{"compound": "the aqueous reaction Si(OH)3(CH3) + H2O2 → Si(OH)3(OCH3) + H2O", "system": "undissociated molecules at 1 mol/L in pure water, no explicit solvent", "method": "ωB97M-V/SMD//B3LYP-D4", "remark": "checked against only a few measurements", "Gibbs energy of reaction at 25 °C [kJ/mol]": -326.7, "electronic energy of reaction [kJ/mol]": -344.3}
{"compound": "the reaction SiF3CH3* → SiF2CH3* + F* on Ni/Si-terminated NiSi(111)", "method": "optB88-vdW//rev-vdW-DF2", "remark": "not checked against measurements", "reaction energy (each species adsorbed separately) [eV]": -0.85}
{"compound": "reaction Ti(CH₃)Cl₃* → TiCl₃* + CH₃* on Al-terminated γ-TiAl(110)", "method": "r2SCAN+rVV10//rev-vdW-DF2", "remark": "this method puts whole depositions too far uphill; the energy of spin polarization is rev-vdW-DF2's; the slab's lower magnetic state isn't used", "reaction energy (each species adsorbed separately) [eV]": 0.56}
{"compound": "amorphous SiO₂ surface with an OH density of 4.1 nm⁻²", "system": "reaction O-H* + Ru(EtCp)2 → O-Ru(EtCp)* + EtCpH (Ru(EtCp)2 = bis(ethylcyclopentadienyl)ruthenium) at a full inhibitor layer of bis(dimethylamino)dimethylsilane (bound by SiMe2(NMe2)2 + H* → SiC4H12N* + C2H7N; 2.1 per nm²), 1.45 nm² cell", "method": "ωB97M-V//r2SCAN+rVV10", "remark": "not checked against measurements; one patch of a glass that a learned potential made; the slab has a lower form", "transition-state energy (relative to the separated reactants) [eV]": 2.30, "activation barrier (from the adsorbed state) [eV]": 3.21, "reaction energy (from the separated reactants to the adsorbed products) [eV]": 1.61, "reaction energy (from the separated reactants to the separated products) [eV]": 2.25}
{"compound": "isolated F⁰–S⁰ atom pair", "system": "lowest electronic state found", "method": "scalar-relativistic r2SCAN", "highest occupied orbital energy (0.8 Å apart) [eV]": -3.55, "highest occupied orbital energy (0.9 Å apart) [eV]": -3.60, "highest occupied orbital energy (1 Å apart) [eV]": -3.83, "highest occupied orbital energy (1.1 Å apart) [eV]": -4.17, "highest occupied orbital energy (1.2 Å apart) [eV]": -4.58, "highest occupied orbital energy (1.3 Å apart) [eV]": -5.00}
{"compound": "Mg-Ti co-doped wurtzite GaN with 25% Mg and 25% Ti on the cation sites", "system": "stress-free, one quasi-random Ga24Mg12Ti12N48 cell, uniform polarization reversal through the layered hexagonal structure", "method": "r²SCAN", "remark": "the same calculation in r2SCAN+rVV10 missed its lab check; real films switch at far lower fields", "intrinsic coercive field from the path's steepest slope (forward) [MV/cm]": 18.4, "intrinsic coercive field from the path's steepest slope (backward) [MV/cm]": 16.6}
{"compound": "the reaction Al(CH3)2* → Al(CH3)* + CH3* on Rh(111)", "method": "r2SCAN+rVV10//rev-vdW-DF2", "remark": "this method puts whole depositions too far uphill; the slab's lower magnetic state isn't used", "reaction energy (each species adsorbed separately) [eV]": -0.25}
{"compound": "substrate-free ZrO₂ film with a thickness of 5 cation layers, cut parallel to the (100) plane of the polar Pca21 crystal", "system": "polar axis c, bare", "method": "r2SCAN on r2SCAN+rVV10 geometries", "remark": "not checked against measurements; it may have no barrier to the lower form; only metastable", "surface energy (mean of both faces) [J/m2]": 1.49, "energy relative to the bulk monoclinic (P21/c) phase [meV per cation]": 528.7, "magnitude of the difference between its faces' vacuum levels [eV]": 0.01}